{"compound": "HfTi2MoN2", "space_group": "#5", "method": "r2SCAN meta-GGA", "average nearest-neighbor distance around Hf (CN = 3) [Å]": 2.183}